{"formula": "InGaZnO₄ in the amorphous phase", "case": "Ga atom (bonded to 4 O at 1.79 to 1.96 Å), defect-free, melt-quenched sample 4", "xc": "LAK on r²SCAN geometries", "remark": "such values missed their lab check; a learned potential made the glass", "gallium-71 quadrupolar coupling C_Q [MHz]": 26.6}